Simulation summary

TaRu₂Rh (P4/mmm), neutral antisite rhodium on the tantalum sublattice (Rh_Ta), periodic cell with 32 atoms | hybrid DFT (HSE06) | N(E) within ~0.4 eV of EF: 0.696 states/eV per atom